With r2SCAN+rVV10, we obtain for a film of fcc Pd (100) on orthorhombic SrZrO3 (101) a shortest film–substrate distance of 2.11 angstrom and a potential step due to the interface dipole of 1.19 eV.

Calculations on a film of hexagonal BaAg5 (11-21) on triclinic HfZrO4 (001) [baddeleyite (001)] with r2SCAN+rVV10 yield a shortest film–substrate distance of 2.42 angstrom and a potential step due to the interface dipole of -0.70 eV.

Calculations on a film of cubic HfW2 (111) on rhombohedral AlF3 (0001) with r2SCAN+rVV10 yield a shortest film–substrate distance of 2.05 angstrom and a potential step due to the interface dipole of -2.97 eV.

With r2SCAN+rVV10, we obtain for a film of tetragonal TiAl3 (112) on aragonite-type LaBO3 (100) a shortest film–substrate distance of 1.95 angstrom and a potential step due to the interface dipole of 1.56 eV.